First-principles data

Q: What does HISS give for the (110) surface of NaSnF2Cl (P21/m) (10.0 Å film)?
A: The computed minimum direct energy gap is 5.141 eV.